DFT results

compound  case  functional  remark  e²qQ/h of ⁷³Ge [MHz]
tetragonal GeO₂  Cr-on-Ge substitution, charge 0, spin 1, about D2h symmetry, nucleus: Ge with 6 O at 1.86 to 1.91 Å, 2.87 Å from the atom with the most spin, mean of 2 alike  r²SCAN on HSE06 geometries  the sign means little, as η is near 1  16.1